Within r²SCAN, Cd substituting for Zn in Mg2ZnO3 [P4/mmm] (1 in 8) is found to have a unit cell dimension a of 3.006 Å, a unit-cell edge length c of 12.75 Å, a ⟨dNN⟩ (dopant site, 6-fold coordination) of 2.232 Å and a change in average atomic volume of 1.886 %. Within r²SCAN, CrRh2Co [I4/mmm] is found to have a unit cell dimension a of 3.892 Å, a unit-cell edge length c of 6.988 Å, a mass density of 9.938 g/cm^3, an average nearest-neighbor distance of 2.615 Å and a closest atom–atom distance of 2.615 Å. Within r²SCAN, a substitutional C impurity at the P site (site 1 of 2) in Al2PN [Cm] (substituted fraction x = 1/9) is found to have a unit cell dimension a of 5.978 Å, a lattice constant b of 10.27 Å, a unit-cell edge length c of 5.567 Å, a ⟨dNN⟩ (dopant site, 4-fold coordination) of 2.041 Å and a change in average atomic volume of -2.544 %. A substitutional P impurity at the As site (4-fold site) in LaIrRhAs2 [Cmme] (substituted fraction x = 1/12) was studied in r²SCAN, where its unit cell dimension a equals 6.153 Å, its lattice constant b equals 6.155 Å, its unit-cell edge length c equals 9.831 Å, its ⟨dNN⟩ (dopant site, 4-fold coordination) equals 2.376 Å and its change in average atomic volume equals -0.686 %. Au substituting for Cu (site 3 of 4) in Rh2PdCu9 [P4/mmm] (1 in 36) was studied in r²SCAN, where its unit cell dimension a equals 3.680 Å, its unit-cell edge length c equals 10.95 Å, its ⟨dNN⟩ (dopant site, 12-fold coordination) equals 2.652 Å and its change in average atomic volume equals 1.108 %. Within r²SCAN, a substitutional Si impurity at the P site in SnPS3 [P21/c] (substituted fraction x = 1/8) is found to have a unit cell dimension a of 6.583 Å, a lattice constant b of 7.543 Å, a unit-cell edge length c of 11.51 Å, a ⟨dNN⟩ (dopant site, 4-fold coordination) of 2.142 Å and a change in average atomic volume of -1.358 %. Within r²SCAN, a substitutional In impurity at the Al site in CaAu8Al4 [C2/m] (substituted fraction x = 1/8) is found to have a unit cell dimension a of 10.72 Å, a lattice constant b of 9.105 Å, a unit-cell edge length c of 5.665 Å, a ⟨dNN⟩ (dopant site, 10-fold coordination) of 2.844 Å and a change in average atomic volume of 2.217 %. A substitutional B impurity at the C site in 3R beta-CuCNS [R3m] (substituted fraction x = 1/13) was studied in r²SCAN, where its unit cell dimension a equals 3.778 Å, its unit-cell edge length c equals 16.42 Å, its mean dopant–nearest-neighbour distance equals 1.261 Å and its change in average atomic volume equals -0.230 %. Within r²SCAN, a substitutional Ge impurity at the In site (site 2 of 2) in ordered In0.5Ga0.5Sb [R3m] (substituted fraction x = 1/8) is found to have a unit cell dimension a of 4.478 Å, a unit-cell edge length c of 44.06 Å, a ⟨dNN⟩ (dopant site, 4-fold coordination) of 2.720 Å and a change in average atomic volume of -0.476 %. Within r²SCAN, ZrTiCu [P4/nmm] is found to have a unit cell dimension a of 3.073 Å, a unit-cell edge length c of 10.89 Å, a mass density of 6.543 g/cm^3, an average nearest-neighbor distance of 2.722 Å and a closest atom–atom distance of 2.628 Å. Within GGA-PBEsol, a film, in (100) orientation, of Pt4Ni5 (approximately 8 Å thick, {110} in cubic notation) is found to have a unit cell dimension a of 3.718 Å, a lattice constant b of 7.808 Å, an average nearest-neighbor distance of 2.457 Å and a height difference Δz between the highest and lowest atoms of 6.508 Å. Cr substituting for Ti in half-Heusler TiPtGe [F-43m] (1 in 8) was studied in r²SCAN, where its unit cell dimension a equals 5.945 Å, its ⟨dNN⟩ (dopant site, 4-fold coordination) equals 2.562 Å and its change in average atomic volume equals -0.216 %. A substitutional Al impurity at the Si site (site 4 of 5) in Ti3Si5C8 [Pm] (substituted fraction x = 1/10) was studied in r²SCAN, where its unit cell dimension a equals 5.553 Å, its lattice constant b equals 3.185 Å, its unit-cell edge length c equals 10.37 Å, its ⟨dNN⟩ (dopant site, 4-fold coordination) equals 2.021 Å and its change in average atomic volume equals 0.992 %. Within r²SCAN, a substitutional Ta impurity at the Ti site in TiNiAl5 [R3m] (substituted fraction x = 1/4) is found to have a unit cell dimension a of 2.855 Å, a unit-cell edge length c of 45.12 Å, a ⟨dNN⟩ (dopant site, 12-fold coordination) of 2.836 Å and a change in average atomic volume of 0.389 %. Within r²SCAN, a substitutional Hf impurity at the Nb site (8-fold site) in TaNb6Ru7 [P-1] (substituted fraction x = 1/12) is found to have a unit cell dimension a of 4.402 Å, a lattice constant b of 5.456 Å, a unit-cell edge length c of 9.554 Å, a ⟨dNN⟩ (dopant site, 8-fold coordination) of 2.710 Å and a change in average atomic volume of 0.363 %. Within r²SCAN, Sc3Cu [Immm] is found to have a unit cell dimension a of 3.372 Å, a lattice constant b of 4.827 Å and a unit-cell edge length c of 10.22 Å. NbAsTe [C2/m] was studied in r²SCAN, where its unit cell dimension a equals 6.494 Å, its lattice constant b equals 13.02 Å, its unit-cell edge length c equals 3.674 Å, its mass density equals 7.659 g/cm^3, its average nearest-neighbor distance equals 2.763 Å and its average distance from Nb to its 9 nearest neighbors equals 2.840 Å. Within GGA-PBEsol, a (100) film of PdGa3 (about 8 Å thick) is found to have a unit cell dimension a of 8.400 Å, a lattice constant b of 9.090 Å, an average nearest-neighbor distance of 2.512 Å and a height difference Δz between the highest and lowest atoms of 6.800 Å. Within r²SCAN, a substitutional Te impurity at the Se site (next to 3 Cd and 1 Ga) in AgCd2GaS2Se2 [Cm] (substituted fraction x = 1/8) is found to have a unit cell dimension a of 15.24 Å, a lattice constant b of 4.086 Å, a unit-cell edge length c of 7.319 Å, a ⟨dNN⟩ (dopant site, 4-fold coordination) of 2.751 Å and a change in average atomic volume of 1.619 %. A substitutional Bi impurity at the Sb site (4-fold site) in La2Ni4GeSb3 [P-4m2] (substituted fraction x = 1/12) was studied in r²SCAN, where its unit cell dimension a equals 4.412 Å, its unit-cell edge length c equals 10.03 Å, its ⟨dNN⟩ (dopant site, 4-fold coordination) equals 2.559 Å and its change in average atomic volume equals 0.608 %. A substitutional Te impurity at the Se site in a sheet of Th2S2SeH2 (substituted fraction x = 1/4) was studied in r²SCAN, where its unit cell dimension a equals 4.048 Å, its height difference Δz between the highest and lowest atoms equals 7.397 Å, its ⟨dNN⟩ (dopant site, 12-fold coordination) equals 3.143 Å and its change in the in-plane area per atom equals 0.747 %. Within GGA-PBEsol, Fe6CoPd3Ni2 [P4mm] is found to have a unit cell dimension a of 2.623 Å and a unit-cell edge length c of 21.06 Å. β-SeO2 [Pmc21] was studied in r2SCAN+rVV10, where its unit cell dimension a equals 5.081 Å, its lattice constant b equals 4.487 Å and its unit-cell edge length c equals 7.329 Å. PtAgCu2 [P4/mmm] was studied in r²SCAN, where its unit cell dimension a equals 2.818 Å and its unit-cell edge length c equals 6.980 Å. KSrBr3 [Cmcm] was studied in HSE, where its unit cell dimension a equals 4.463 Å, its lattice constant b equals 14.66 Å, its unit-cell edge length c equals 11.12 Å, its mass density equals 3.345 g/cm^3, its average nearest-neighbor distance equals 3.097 Å and its closest atom–atom distance equals 3.036 Å. Ta2WMoC4 [P3m1] was studied in r²SCAN, where its unit cell dimension a equals 2.972 Å and its unit-cell edge length c equals 11.41 Å. Within r²SCAN, a substitutional Mn impurity at the Fe site in FeIrO4 [I41md] (substituted fraction x = 1/4) is found to have a unit cell dimension a of 6.278 Å, a unit-cell edge length c of 6.046 Å and a ⟨dNN⟩ (dopant site, 6-fold coordination) of 1.901 Å. Within r²SCAN, In2Ga2P3Sb [Cm] is found to have a unit cell dimension a of 7.167 Å, a lattice constant b of 4.140 Å, a unit-cell edge length c of 13.75 Å, a mass density of 4.825 g/cm^3, an average nearest-neighbor distance of 2.486 Å and an average distance from In to its 4 nearest neighbors of 2.548 Å. Within GGA-PBEsol, a substitutional Cu impurity at the Ag site in Co4AgAl5 [P4/mmm] (substituted fraction x = 1/4) is found to have a unit cell dimension a of 2.823 Å, a unit-cell edge length c of 15.10 Å, a ⟨dNN⟩ (dopant site, 12-fold coordination) of 2.763 Å and a change in average atomic volume of -1.255 %. Within r²SCAN, Hf3Se [Cmcm] is found to have a unit cell dimension a of 3.545 Å, a lattice constant b of 10.25 Å and a unit-cell edge length c of 8.811 Å. Within GGA-PBEsol, a substitutional Mn impurity at the Sc site in Sc2IrNi3 [R-3m] (substituted fraction x = 1/8) is found to have a unit cell dimension a of 4.795 Å, a unit-cell edge length c of 12.45 Å, a ⟨dNN⟩ (dopant site, 16-fold coordination) of 2.866 Å and a change in average atomic volume of -1.258 %. C substituting for B (6-fold site) in IrB3 [P63/mmc] (1 in 54) was studied in r²SCAN, where its unit cell dimension a equals 2.916 Å, its unit-cell edge length c equals 9.239 Å, its ⟨dNN⟩ (dopant site, 6-fold coordination) equals 1.834 Å and its change in average atomic volume equals -0.267 %.